TiNb4Mo3 (#47) was studied in DFT-r2SCAN, where its r2SCAN square-wire resistivity ρ (w = 8 nm, T = 300 K) equals 21.1 μΩ cm.
Within DFT-r2SCAN, Zr5NbC6 (C2/m) is found to have a λL (clean limit) of 53 nm, a ξ_clean (r²SCAN, incl. spin-orbit coupling correction, if any) of 2001 nm, an electron–phonon coupling constant times mean square phonon energy (r2SCAN, including any spin–orbit correction) of 884 meV² and an ω_log (r2SCAN, with any SOC correction) of 37.6 meV.
Within r²SCAN, from the Fermi surface, Ca3Pd2Ga2 (Pbcm) is found to have an average plasma frequency ωp of 2.22 eV.
CuTi2O2(PO4)2 (#14) was studied in DFT-HSE06, where its integrated molar absorption coefficient of the strongest IR line at the HSE06 level equals 3723 km/mol per formula unit, its total IR intensity per unit volume (HSE06) equals 110.11 km/mol per Å³, its fraction of the total IR intensity in the strongest line (HSE06) equals 19 % and its maximum phonon frequency ω_max at Γ (HSE06, no NAC) equals 1180 cm-1.
Pb2Ti3O8 (#12) was studied in DFT-r2SCAN, where its calculated band gap equals 2.00 eV.
Tc2Al(103) surface (#139) was studied in DFT-PBEsol, where its surface formation energy equals 2.90 J/m².
Within r²SCAN+rVV10, Tl2ThTe3 (#12) is found to have a r2SCAN Boltzmann-transport lattice thermal conductivity κl along the best-conducting direction at 300 K of 0.87 W/m·K and a gain in phonon thermal conductivity at 300 K on removing isotope scattering (r2SCAN with a dispersion correction) of 0.2 %.
Within DFT-r2SCAN, CuGa2AsTe2 (#119) is found to have a net spin moment of 0.00 μ_B/atom.